SnGeSi₂ (No. 122) by DFT-r2SCAN -> net magnetic moment μ 0.0 Bohr magnetons per atom